{"compound": "B2 IrAl", "space_group": "Pm-3m", "method": "HSE06 hybrid DFT", "theoretical VBM–CBM gap [eV]": 0.0}
{"compound": "Ta2Ag", "space_group": "Fmmm", "method": "rSCAN", "DOS within ~0.2 eV of EF [states/eV per atom]": 0.636, "average vF [10⁵ m/s]": 4.654}
{"compound": "AgFe₂SbTe₄", "space_group": "#39", "system": "+1.2% equibiaxial strain in (001)", "method": "SevenNet-0 (machine-learned potential)", "E(ε) − E(0) [meV per atom]": 0.299, "⟨σ∥⟩ (tension positive) [GPa]": 0.144}
{"compound": "IrCuO₄", "space_group": "#65", "method": "DFT (PBEsol)", "remark": "doubtful; without LO-TO splitting", "maximum zone-center phonon frequency (no LO-TO splitting) [cm⁻¹]": 695}
{"compound": "C₁₂Cl₈N₄S₂", "space_group": "#12", "system": "at 3 GPa", "method": "vdW-DF-C09", "volume per atom [Å³/atom]": 14}
{"compound": "Mg₂Hg₃Zn₂Te₇", "space_group": "#160", "method": "HSE06 hybrid DFT", "a [Å]": 4.534, "c [Å]": 77.95, "density ρ [g/cm³]": 6.011, "mean nearest-neighbour distance [Å]": 2.755}
{"compound": "ordered Al₀.₅Ga₀.₅N", "space_group": "#156", "system": "P3m1 chemical order, 38% hetero-pairs", "method": "WC", "remark": "doubtful: it includes the strain energy of another functional's geometry", "heat of formation [eV atom⁻¹]": -1.0}
{"compound": "ordered AlP₀.₄Sb₀.₆", "space_group": "#44", "method": "DFT (PBEsol)", "harmonic mean of the directional hole effective masses [m₀]": 0.287}
{"compound": "VPd₃", "space_group": "#194", "method": "HSE06 hybrid DFT", "DOS within ~0.2 eV of EF [states/eV per atom]": 0.500, "spin polarization P close to the Fermi level [%]": 50.61, "highest spin magnetic moment among all atomic sites [Bohr magnetons]": 2.009}
{"compound": "Au2Cu4Sn3", "space_group": "C2/m", "method": "PET-OMAD-S (machine-learned potential)", "remark": "without LO-TO splitting", "maximum zone-center phonon frequency (no LO-TO splitting) [cm⁻¹]": 230}
{"compound": "SnGe₂Se₃", "space_group": "#11", "method": "HSE06 hybrid DFT", "theoretical VBM–CBM gap [eV]": 0.4}
{"compound": "C₁₄H₁₄Br₂N₂OZn", "space_group": "#2", "method": "rMS-RPBEl", "remark": "doubtful: it includes the strain energy of another functional's geometry", "heat of formation [eV atom⁻¹]": -0.2}
{"compound": "KLiMnO₂", "space_group": "#12", "system": "spin-polarized, FM", "method": "HSE06 hybrid DFT", "theoretical VBM–CBM gap [eV]": 2.2}
{"compound": "W3Cu2Al4", "space_group": "C2/m", "method": "PET-OMAD-S (machine-learned potential)", "incompressibility [GPa]": 177}
{"compound": "InGa3Al3As7", "space_group": "R3m", "system": "-0.75% biaxial strain in the (0001) plane", "method": "HSE06 hybrid DFT", "theoretical VBM–CBM gap [eV]": 1.2}
{"compound": "Sr₂CdH₆", "space_group": "#164", "method": "r2SCAN meta-GGA", "heat of formation [eV atom⁻¹]": -0.4}
{"compound": "PdNi₂CuIn₆", "space_group": "#6", "method": "DFT (PBEsol)", "heat of formation [eV atom⁻¹]": -0.2}
{"compound": "CaMgPH", "space_group": "R-3m", "method": "DFT (PBEsol)", "harmonic mean of the directional hole effective masses [m₀]": 0.357}
{"compound": "Cs₄Au₂PBi", "space_group": "#38", "method": "MACE-MPA-0 (machine-learned potential)", "Hill shear modulus [GPa]": 3.86, "E_VRH [GPa]": 10.52, "Poisson's ratio (Hill)": 0.363, "polycrystalline longitudinal sound velocity [km s⁻¹]": 1.770, "polycrystalline transverse sound velocity [km s⁻¹]": 0.821, "Debye temperature (elastic) [K]": 79.03}
{"compound": "Fe2RuB3", "space_group": "R32", "method": "HSE06 hybrid DFT", "DOS within ~0.2 eV of EF [states/eV per atom]": 0.253}
{"compound": "SnAsSe", "space_group": "#52", "method": "rev-vdW-DF2", "volume per atom [Å³/atom]": 29}
{"compound": "Hf₂MoCo₆Al₃", "space_group": "#123", "system": "using the Ti₂MoCo₆Al₃ cell parameters", "method": "DFT (PBEsol)", "DOS within ~0.4 eV of EF [states/eV per atom]": 0.795, "spin polarization P close to the Fermi level [%]": -0.54, "highest spin magnetic moment among all atomic sites [Bohr magnetons]": 0.341}
{"compound": "Ti₅Co₄Al", "space_group": "#123", "method": "WC", "remark": "doubtful", "net magnetic moment μ [μB/atom]": 0.2}
{"compound": "TiAl7", "space_group": "Fm-3m", "system": "-1% biaxial strain in the (001) plane", "method": "HSE06 hybrid DFT", "theoretical VBM–CBM gap [eV]": 0.0}